Computed values

| compound | symmetry | theory | remark | result | lab value |
|---|---|---|---|---|---|
| HfN₈Si₅ | I4̄, tetragonal | PET-MAD-S 1.6 (machine-learned potential) | - | C44 137.5 GPa; Poisson's ratio νH in the Hill approximation 0.326 | - |
| LiAg2 | P-3m1 | PET-OMat-S (machine-learned potential) | - | C44 16.14 GPa; Poisson's ratio νH in the Hill approximation 0.351; longitudinal sound speed in the polycrystalline material 3.345 km s⁻¹; isotropic aggregate VS 1.603 km s⁻¹; θD from elastic constants 209.2 K | - |
| Hg₆SSe₅ | P3m1, trigonal | Stillinger-Weber (force field) | - | C44 17.68 GPa; Poisson's ratio νH in the Hill approximation 0.338; longitudinal sound speed in the polycrystalline material 3.133 km s⁻¹; isotropic aggregate VS 1.549 km s⁻¹; θD from elastic constants 171.3 K | - |
| As₄Ga₃In₂P | R3m, rhombohedral | PET-MAD-S 1.6+D3(BJ) (machine-learned potential) | - | C44 30.63 GPa; Poisson's ratio νH in the Hill approximation 0.269; Vickers hardness (empirical model) 5.213 GPa; longitudinal sound speed in the polycrystalline material 4.543 km s⁻¹; isotropic aggregate VS 2.555 km s⁻¹; θD from elastic constants 292.8 K | - |
| Ba₃S₆Y₂ | I4/mmm, tetragonal | PET-MAD-S 1.6+D3(BJ) (machine-learned potential) | doubtful: the cell is unstable against strain in DFT | C44 12.54 GPa | - |
| SSeZr | P3m1, trigonal | PET-OMat-S+D3(BJ) (machine-learned potential) | - | C44 15.20 GPa | - |
| HgZnS2 | R3m | MACE-MPA-0 (machine-learned potential) | - | C44 19.06 GPa; Poisson's ratio νH in the Hill approximation 0.332; longitudinal sound speed in the polycrystalline material 3.839 km s⁻¹; isotropic aggregate VS 1.924 km s⁻¹; θD from elastic constants 224.3 K | - |
| rock-salt zirconium nitride | Fm3̄m, cubic | RPBE | - | C44 114.0 GPa | C44 = 138 GPa (rock salt) |
| simple cubic tin | - | DFT (PBE) | - | C44 4.14 GPa | - |
| CdSnSeTe | P4/mmm | PET-MAD-S 1.6 (machine-learned potential) | - | C44 17.40 GPa; Poisson's ratio νH in the Hill approximation 0.282; longitudinal sound speed in the polycrystalline material 3.587 km s⁻¹; isotropic aggregate VS 1.977 km s⁻¹; θD from elastic constants 216.8 K | - |
| C₂FeMnO₆ | R3̄, rhombohedral | PET-OMat-S (machine-learned potential) | - | C44 37.93 GPa; Poisson's ratio νH in the Hill approximation 0.297; longitudinal sound speed in the polycrystalline material 6.689 km s⁻¹; isotropic aggregate VS 3.594 km s⁻¹; θD from elastic constants 545.8 K | - |
| Ga5AlAs6 | R3 | GFN1-xTB (tight binding) | - | C44 23.07 GPa; Poisson's ratio νH in the Hill approximation 0.271; Vickers hardness (empirical model) 4.432 GPa; longitudinal sound speed in the polycrystalline material 4.395 km s⁻¹; isotropic aggregate VS 2.464 km s⁻¹; θD from elastic constants 284.6 K | - |